Crystal; Case; Theory; Remark; Reaction energy for uptake of the ligand [eV]
(0001) surface of fluorinated α-Al2O3, 15.3 F atoms/nm²; reaction AlBr2* + F* + HBr(g) → AlBr3* + HF(g) at a top Al atom (originally bonded to 3 O and 3 F), lateral cell area of 1.37 nm²; RPBE//r2SCAN+rVV10; "not checked against measurements; a state may be metastable"; -0.31